Simulation summary

With RPBE//r²SCAN+rVV10, we obtain for the removal of one surface atom as GaF3(g) on (0001) surface of GaN, three quarters of its topmost gallium atoms capped by NH2 and the remainder by NH3, following adsorption of 5.7 HF per square nanometer (1.05 nm² supercell) (remark: not checked against measurements; an upper bound; the polar slab has an unscreened field) a removal energy (at the easiest site found, with any ligands taken from the surface) of 4.65 eV.

Calculations on the removal of one surface atom as NO(g) on ZrN(100) + 14.3 O/nm² (adsorbed on the bare surface) (0.84 nm² supercell) with rev-vdW-DF2//r²SCAN+rVV10 (remark: not checked against measurements; a rebuilt layer, which a real surface needn't reach; an upper bound; the slab may be too thin) yield a removal energy (at the easiest site found, with any ligands taken from the surface) of 6.64 eV.

With rev-vdW-DF2//r²SCAN+rVV10, we obtain for the removal of one surface atom as GeH2(g) on Ge(111):H (one H atop each top-layer Ge atom) at an added H coverage of 9.6 per nm² (1.25 nm² supercell) (remark: not checked against measurements; a rebuilt layer, which a real surface needn't reach; an upper bound) a removal energy (at the easiest site found, with any ligands taken from the surface) of 2.01 eV.

With HSE06//r²SCAN+rVV10, we obtain for the removal of one surface atom as NH3(g) on β-Si3N4(0001) surface bearing 6.0 NH2 and 6.0 NH per nm², with 0.7 HF per nm² adsorbed (1.50 nm² supercell) (remark: not checked against measurements; an upper bound) a removal energy (at the easiest site found, with any ligands taken from the surface) of 0.10 eV.

Calculations on the removal of one surface atom as Pd(g) on Cl-covered Pd(100) at a coverage of 19.8 Cl atoms/nm², starting from the clean surface (1.21 nm² supercell) with rev-vdW-DF2//r²SCAN+rVV10 (remark: not checked against measurements; a rebuilt layer, which a real surface needn't reach; an upper bound; its electronic state is in doubt; r2SCAN+rVV10's magnetism here may be an artefact) yield a removal energy (at the easiest site found, with any ligands taken from the surface) of 4.37 eV.

With rev-vdW-DF2//r²SCAN+rVV10, we obtain for the removal of one surface atom as SiH2(g) on 9.8 H atoms nm⁻² on initially bare Si0.5Ge0.5(100) with p(2×2) buckled dimers (1.23 nm² supercell) (remark: not checked against measurements; a rebuilt layer, which a real surface needn't reach; an upper bound; one random arrangement of the alloy) a removal energy (at the easiest site found, with any ligands taken from the surface) of 3.82 eV.

Calculations on the removal of one surface atom as SrCl2(g) on initially clean SrO-terminated tetragonal SrTiO3(001) slab with 7.4 HCl per square nanometre adsorbed (1.21 nm² supercell) with HSE06//r²SCAN+rVV10 (remark: not checked against measurements; a rebuilt layer, which a real surface needn't reach; an upper bound) yield a removal energy (at the easiest site found, with any ligands taken from the surface) of 3.11 eV.

With HSE06//r²SCAN+rVV10, we obtain for the removal of one surface atom as CF4(g) on diamond(100)-(2×1), with one H on each dimer atom, after replacing 11.9 H per nm² by F (1.01 nm² cell) (remark: not checked against measurements; an upper bound) a removal energy (at the easiest site found, with any ligands taken from the surface) of 7.06 eV.

Calculations on the removal of one surface atom as SiCl(g) on 4H-SiC(000-1) with one H on each top C atom, after adsorbing 1.0 HCl per nm² (0.98 nm² supercell) with rev-vdW-DF2//r²SCAN+rVV10 (remark: not checked against measurements; a rebuilt layer, which a real surface needn't reach; an upper bound; on the hexagonally stacked one of this polytype's two terraces) yield a removal energy (at the easiest site found, with any ligands taken from the surface) of 8.80 eV.

Calculations on the removal of one surface atom as SiCl4(g) on Si(111) with a full top-site H termination (one H per top Si atom) after adsorbing 3.5 HCl per nm² (1.15 nm² supercell) with rev-vdW-DF2//r²SCAN+rVV10 (remark: not checked against measurements; a rebuilt layer, which a real surface needn't reach; an upper bound) yield a removal energy (at the easiest site found, with any ligands taken from the surface) of 4.61 eV.

With RPBE//r²SCAN+rVV10, we obtain for the removal of one surface atom as Rh(g) on N-covered Rh(100) at a coverage of 0.9 N atoms/nm², starting from the clean surface (1.15 nm² supercell) (remark: not checked against measurements; an upper bound) a removal energy (at the easiest site found, with any ligands taken from the surface) of 5.33 eV.

With RPBE//r²SCAN+rVV10, we obtain for the removal of one surface atom as Ag(g) on H-covered Ag(111) at a coverage of 27.8 H atoms/nm², starting from the clean surface (0.86 nm² supercell) (remark: not checked against measurements; a rebuilt layer, which a real surface needn't reach; an upper bound) a removal energy (at the easiest site found, with any ligands taken from the surface) of 2.33 eV.

With RPBE//r²SCAN+rVV10, we obtain for the removal of one surface atom as GaO(g) on GaAs(110) + 2.2 O/nm² (adsorbed on the bare surface) (1.35 nm² supercell) (remark: not checked against measurements; a rebuilt layer, which a real surface needn't reach; an upper bound) a removal energy (at the easiest site found, with any ligands taken from the surface) of 5.18 eV.

With HSE06//r²SCAN+rVV10, we obtain for the removal of one surface atom as H2O(g) on HF-adsorbed rutile GeO2(110) (surface density 1.9 HF nm⁻², no preadsorbed species) (1.07 nm² supercell) (remark: not checked against measurements; an upper bound; sensitive to the slab's thickness) a removal energy (at the easiest site found, with any ligands taken from the surface) of 3.58 eV.

Calculations on the removal of one surface atom as SiS(g) on restructured form of adsorbate-free C54-TiSi2(001) after adsorbing 3.8 S per nm² (1.57 nm² supercell) with r²SCAN+rVV10 (remark: not checked against measurements; a rebuilt layer, which a real surface needn't reach; an upper bound) yield a removal energy (at the easiest site found, with any ligands taken from the surface) of 4.48 eV.

With r²SCAN+rVV10, we obtain for the removal of one surface atom as CuBr(g) on initially bare Cu2O(111), after adsorbing 0.8 HBr per nm² (1.24 nm² cell) (remark: not checked against measurements; a rebuilt layer, which a real surface needn't reach; an upper bound; its electronic state is in doubt) a removal energy (at the easiest site found, with any ligands taken from the surface) of 3.77 eV.